In₂PdZr (#123), (110) surface, 6.8 Å film by MVS => WF 4.17 eV
SnRuMnTi (#216), (110) surface, 4.3 Å film by r²SCAN (remark: doubtful: it includes the strain energy of another functional's geometry) => surface energy σ 1.23 J/m²
Zr5Sn4 (P63/mcm), Hf substituting for Zr (7-fold site), 1 in 20 by GGA-PBEsol => density of states N(E) averaged over approximately EF ± 0.4 eV 0.589 states/eV per atom
LiFeO3 (Pnna), (100) surface, 9.5 Å film by r2SCAN+rVV10 (remark: not the ground state) => conduction band minimum below the vacuum level 6.85 eV